crystal; system; theory; remark; EA (bulk band edge, mean of both faces) [eV]
M-phase (P21/c) HfO2 (001) film with 6 layers of metal ions and vacuum on both sides; under -3% biaxial strain, clean surfaces; HSE06 on r2SCAN+rVV10 geometries; "not checked against measurements; the k-mesh can miss a band edge"; 3.03